According to PBEsol ΔSCF on r2SCAN+rVV10 geometries, a surface Zr atom (bonded to 6 O, and to O of the adsorbate; 1.6 Å below the adsorbate-free surface's top heavy atom) beside reacted tBuCOOH (split into C5H9O2 (on Zr) and H (on O)) on hydroxylated monoclinic ZrO$_{2}$ ($\bar{1}$11) facet with 4.5 μ-OH groups per nm² (coverage 0.75 per nm²) (remark: its lab check passed, but had no case like this; its calibration, in a metal, may not carry over; other products may be lower; less sure for a transition metal in a compound) has a Zr 3d5/2 binding energy (referenced to the vacuum level of the adsorbate-free surface, calibrated to one measured line) of 185.76 eV.